According to r2SCAN ΔSCF on r2SCAN+rVV10 geometries, a Cl atom (in Cl4Si2; bonded to Si; one of 4 alike) of the adsorbed product of the step O-H* + O-Si(SiCl3)Cl2* → (O)2Si(SiCl3)Cl* + HCl (earlier: Si2Cl6 binds at O-H and loses Cl as HCl; SiCl3 = trichlorosilyl) on Si(100)-(2×1):H,OH with one of each on every dimer and all OH along the same edge of the row (adsorbed at an areal density of 0.85/nm²) (remark: its lab check passed, but had no case like this; the surface is metastable, as it has a lower form; the product may have lower forms) has a Cl 2p3/2 binding energy (referenced to the vacuum level of the adsorbate-free surface, calibrated to one measured line) of 204.82 eV.
At the HSE level, a copper–magnesium defect pair (Cu_i–Mg_Hf) in baddeleyite-type HfO2 (charge 0, spin 1/2, about C1 symmetry, nucleus: Hf with 7 O at 2.07 to 2.22 Å and 1 Cu at 2.65 Å, 2.65 Å from the atom with the most spin) (remark: hardly checked against measurements for such a metal; the isotropic part lacks core polarization) shows an isotropic hyperfine coupling constant of ¹⁷⁷Hf of -4.38 MHz and a dipolar ¹⁷⁷Hf hyperfine coupling constant T (A∥ = a_iso + 2T) of -0.23 MHz.